am-InGaZnO₄, In atom (bonded to 5 O and 1 H; to 6 O without the defect; 2.31 Å from the defect) at an O vacancy holding one H (charge -1; as H on metal; the missing O was bonded to 1 In, 2 Ga and 1 Zn; nearest metals Ga at 1.8 Å, Ga at 2.1 Å, In at 2.3 Å, Zn at 2.4 Å and In at 3.7 Å) by LAK on r²SCAN geometries (remark: such values missed their lab check, which had only other elements; a learned potential made the glass; metals trap two of the electrons, and in HSE06 such forms are almost never as stable as charge +1) => indium-115 quadrupolar coupling C_Q 245 MHz
dissociative ionization of gaseous ScBr₂(NH₂) into ScBr(NH₂) + Br⁺ + 2 e⁻ by electron impact by CCSD(T)//ωB97X-D3(BJ) (remark: not checked against measurements) => Eth (thermochemical, 0 K) 16.43 eV
amorphous WO₃ with 4.1 OH/nm² (model of the native oxide on W), reaction AcOH → OAc* + H* (by O-H scission; AcOH = acetic acid), 1.46 nm² supercell by ωB97M-V//r²SCAN+rVV10 (remark: not checked against measurements; one patch of a glass that a learned potential made) => reaction energy to the adsorbed products, relative to the separated reactants -0.82 eV
zincblende Al₀.₈₃Sc₀.₁₇N with 2.08% Y cation substitution, fully relaxed Al₃₉Sc₈YN₄₈ supercell, one special quasi-random structure by HSE06 on r²SCAN+rVV10 geometries (remark: not checked against measurements) => ΔEv relative to wurtzite (anion alignment) 0.04 eV, conduction band minimum relative to that of the wurtzite phase, anion-aligned -0.95 eV
N at a subsurface interstitial site of Mo(110), nitrogen overlayer of 10.7 atoms/nm² (6 per cell), most loosely bound atom at its most stable interstitial site 2.15–4.3 Å deep, others left adsorbed by rev-vdW-DF2 (remark: a whole plane shifted sideways, so it may depend on the slab's size) => vibrational wavenumber of N in the frozen host (lowest of its three modes) 435 cm-1, middle of the three vibrational frequencies of N (host atoms fixed) 466 cm-1, N local vibrational mode (LVM) frequency, highest of three, host frozen 729 cm-1
alpha-Ga₂O₃, As replacing Ga (As(Ga)), net charge +2 e by HSE06 hybrid DFT => arsenic–oxygen distance for the 3 closest oxygen neighbors 1.81 Å, stretching force constant between arsenic and each of its 3 nearest oxygen atoms 10.7 eV/Å², distance from As to each of its 4th through 6th closest O neighbors 1.90 Å, k_stretch(As–O) for the 4th–6th nearest O 4.1 eV/Å²
COS on amorphous HfO₂ with 6.7 OH/nm², molecular adsorbate, areal density 0.84 nm⁻² by r²SCAN+rVV10 (remark: one small patch, and a learned potential made the glass) => d_min(S_ads···Hf_surf), nonbonded 3.51 Å, largest-magnitude change in S-C bond length on adsorption (signed) 0.004 Å, largest-magnitude change in C-O bond length on adsorption (signed) 0.000 Å
near-interface Si dangling bond with three N back-bonds at Si₃N₄ on both polar faces of GaN, 1.0 Å into amorphous Si₃N₄ from interface 2 (N face, (000-1), of GaN) by HSE06 hybrid DFT (remark: one site in one model) => net spin moment, q = 0 1 Bohr magnetons, d_min of the Si atom (bond to N, q = 0) 1.761 Å, atomic charge of Si in the intrinsic atomic orbital basis, charge state 0 1.09 e, peak single-atom spin from Hirshfeld population analysis, on Si, in the 0 charge state 0.56 Bohr magnetons
gaseous AlMe(NMe3), name: methyl(trimethylamine)aluminium by r²SCAN-D4//ωB97X-D3(BJ) (remark: not checked against measurements) => vertical ionization energy 6.11 eV, adiabatic IP 5.72 eV
C (Fd-3m), interstitial N, charge +1, no free-carrier scattering, 1e20 defects/cm³, 300 K, relaxation-time approximation by HSE06 (partly with r²SCAN force constants) + T-matrix and Boltzmann transport (remark: the same calculation in r2SCAN missed its lab check on dopants that give free carriers; from a small supercell, whose images affect the defect strongly) => frequency at which the cumulative κL reaches 50% of its total 5.0 THz, MFP below which phonons contribute 50% of the lattice thermal conductivity 1500 nm
short-circuited metal-ferroelectric-metal capacitor with (001)-oriented Pca21 ZrO₂ and NiAl(110) electrodes, 8-cation-layer monodomain film, abrupt interfaces, CsCl-type NiAl electrodes strained to match, cubic fluorite as the polarization reference by r²SCAN+rVV10 (remark: the same calculation in HSE06 missed its lab check; the electrode is strained by up to 7.8%; an electrode reconstructed) => electron Schottky barrier height with polarization pointing away from the interface 1.47 eV, n-type Schottky barrier with polarisation pointing towards the interface 1.06 eV, depth of the valence-band maximum below the electrode Fermi level (P away from the interface) 2.96 eV, hole Schottky barrier height with polarization pointing toward the interface 3.37 eV
Ta(CH₃O)₃N* + H* → Ta(CH₃O)₂N* + CH₃OH* on the N-terminated ε-TaN(10-11) surface by r²SCAN+rVV10//rev-vdW-DF2 (remark: this method puts whole depositions too far uphill) => reaction energy with each species adsorbed separately 1.09 eV